Mn5Si (Cmmm), at 6 GPa / GGA-PBEsol / longest distance from Mn to its first shell of neighbours: 2.386 Å / change in volume: -2.167 %
MnCoNi4 (No. 25), under 20 GPa pressure / r²SCAN / longest distance from Mn to its first shell of neighbours: 2.475 Å / change in volume: -8.300 %
Mn2AlB2 MAB phase (Cmmm), +2% uniaxial strain along [100] / r²SCAN / longest distance from Mn to its first shell of neighbours: 2.145 Å / mean transverse strain: -0.611 %